First-principles data

B3LYP predicts that monoclinic PbH3BCl5NSi [P21/m] has a calculated energy gap of 6.09 eV. r2SCAN+D3(BJ) predicts that orthorhombic Mg2AlSi2 [Immm] has a DOS within ~0.2 eV of EF of 0.307 states/eV per atom.